Simulation summary

orthorhombic palladium monogermanide, Si_Ge, 1 of 16 replaced by PBEsol → lattice constant a 5.763 Å, lattice constant b 3.514 Å, lattice constant c 6.223 Å, mean distance from the doped site to its 8 nearest neighbours 2.603 Å, change in volume per atom -0.485 %
PbBi2Te4 (R3m, no. 160) by LDA → formation energy -0.23 eV per atom [measured: PbBi2Te4 (R-3m): formation enthalpy -150 kJ/mol]
ordered Mg0.5Zn0.5O (P3m1, no. 156), +2% biaxial strain in the (0001) plane by HSE06+D3(BJ)-ATM → calculated widest gap near the Fermi level 3.510 eV, calculated gap between filled and empty levels 3.510 eV [measured: Mg0.5Zn0.5O (alloy): band gap 4.5 eV (film)]
B2Te5 (I4/m, no. 87), (100) facet, 8.0 Å slab by PBE → surface energy 0.15 J/m²
beta1-NiZn by PBEsol → lattice constant a 2.669 Å, lattice constant c 3.228 Å, density 8.960 g/cm³, mean distance to the nearest neighbour 2.483 Å, shortest distance between two atoms 2.483 Å [measured: a = 2.76, c = 3.22 Å (L1_0, small primitive tetragonal cell)]
ZrTiSi4 (F222) by SevenNet-l3i5 (machine-learned potential) → volume 15.3 Å³ per atom
SrCu4As2 (R-3m), K substituting for Sr, 1 in 4 by PBEsol → density of states within about 0.4 eV of the Fermi level 0.240 states/eV per atom
MoNiSi, (110)-oriented slab, roughly 10 angstroms thick, using the ordered phase's crystallographic axes, outermost molybdenum atoms replaced by niobium by r2SCAN → net magnetic moment 0.22 μB per atom
Cu3Sn (P63/mmc), (0001) surface, 4.3 Å film by PBEsol → work function 4.49 eV
1T-tin diselenide, nanosheet, layer count 2 by PBEsol+D3 → electron affinity 5.29 eV [measured: SnSe2 (P-3m1): electron affinity 5.18 eV (n-type)]
SrZrAl2Ge2 (Imm2, no. 44), (010) facet, 6.4 Å slab by PBE → surface energy 0.83 J/m²
RbKCl2 (R-3m), (11-20) surface, 4.5 Å film by PBEsol → electron affinity 1.35 eV
α-diniobium carbide (Pnma, no. 62), (100) facet, 5.4 Å slab by PBEsol → mean distance to the nearest neighbour 2.106 Å, distance between the film's outermost nuclei 4.007 Å, shortest distance between two atoms 2.080 Å
BaCd2Sb2 (P-3m1), (10-11) surface, 11.0 Å film by LDA → ionization potential 3.81 eV
Hf2ZrS6, sheet by PBEsol → lattice constant a 3.613 Å, lattice constant b 18.78 Å, height between the outermost atoms 2.896 Å
In2AlPAs2 (Cm, no. 8), (010) facet, 8.4 Å slab by PBE0@PBE → ionization potential 5.94 eV